the Ga_Si defect near the interface of Si3N4 with the polar faces of Al0.25Ga0.75N (2.8 Å into the amorphous Si3N4 from interface 2, the N face, (000-1), of Al0.25Ga0.75N against Si3N4, at a site bonded to 4 N) was studied in r²SCAN (remark: one site in one model; a metastable level in HSE06; not converged with the cell's size; the same calculation in HSE06 missed its lab check), where its transition level above valence band of Al0.25Ga0.75N (0/-1) equals 1.08 eV.
the N_O defect near the interface of SiO2 with the polar faces of Al0.25Ga0.75N (1.1 Å into the amorphous SiO2 from interface 1, the metal face, (0001), of Al0.25Ga0.75N against SiO2, at a site bonded to 1 Al + 1 Si) was studied in HSE (remark: one site in one model; one charge is only metastable; this method missed its lab check), where its transition level above valence band of Al0.25Ga0.75N (+3/+2) equals -0.18 eV, its transition level below conduction band of Al0.25Ga0.75N (+3/+2) equals 3.90 eV, its transition level above valence band of amorphous SiO2 (+3/+2) equals 0.81 eV and its transition level below conduction band of amorphous SiO2 (+3/+2) equals 6.66 eV.